First-principles data

| formula | symmetry | functional | result | experiment |
|---|---|---|---|---|
| cubic NaCu3TiSe4 | P-43m | r2SCAN+rVV10 | ρ 4.85 g cm⁻³; formation energy ΔEcp relative to the most competing phases 9 meV per atom; cohesive energy 4.02 eV/atom | - |
| tetragonal SrCu2O2 | I41/amd | r²SCAN | ρ 5.61 g cm⁻³; cohesive energy 4.58 eV/atom | density 5.54 g/cm³ (single crystal, X-ray density, X-ray diffraction) |
| tetragonal Mo2AlB2 | P4/mbm | r²SCAN | ρ 7.38 g cm⁻³; cohesive energy 5.94 eV/atom; electronic DOS g(EF) 0.451 per eV per atom | - |
| tetragonal sodium nitride | P4/nmm | r2SCAN+rVV10 | ρ 1.23 g cm⁻³; formation energy ΔEcp relative to the most competing phases 32 meV per atom; cohesive energy 2.09 eV/atom; electronic DOS g(EF) 0.49 per eV per atom | - |